First-principles data

| formula | system | theory | remark | result |
|---|---|---|---|---|
| amorphous HfO2/amorphous SiO2 heterostructure | O vacancy (charge 0; 5.5 Å into the amorphous HfO2 from the interface; nearest its centre are Hf at 2.0 Å, Hf at 2.1 Å and Hf at 2.2 Å) in a stack | PBEsol on HSE06 geometries | atoms' shifts narrowly missed their lab check; one small model of the interface | change in initial-state Hf 4f binding energy caused by the defect at one atom 2.0 Å from its centre -0.12 eV; change in initial-state Hf 4f binding energy caused by the defect at one atom 2.1 Å from its centre -0.34 eV; change in initial-state Hf 4f binding energy caused by the defect at one atom 2.2 Å from its centre -0.04 eV; change in initial-state O 1s binding energy caused by the defect at one atom 2.4 Å from its centre 0.23 eV; change in initial-state O 1s binding energy caused by the defect at one atom 2.6 Å from its centre 0.13 eV; initial-state O 1s core-electron binding energy shift (ΔCEBE) induced by the defect on one atom lying 2.7 Å from its centre, the lower in value of 2 classes at that radius -0.03 eV |
| amorphous HfO2 between TiN(001) electrodes with 5.2 more O per nm² | interstitial O (4.3 Å into the amorphous HfO2 from the electrode's outer plane; nearest its centre are O at 0.0 Å, Hf at 1.9 Å and Hf at 1.9 Å) in a stack | PBEsol on r²SCAN geometries | atoms' shifts narrowly missed their lab check; one small model of the interface; the stack has a lower, rebuilt form; includes a wider rearrangement of the stack; atoms move off their sites | change in initial-state Hf 4f binding energy caused by the defect at one atom 3.6 Å from its centre -0.11 eV; change in initial-state Hf 4f binding energy caused by the defect at one atom 3.7 Å from its centre -0.15 eV; change in initial-state O 1s binding energy caused by the defect at one atom 3.7 Å from its centre -0.31 eV |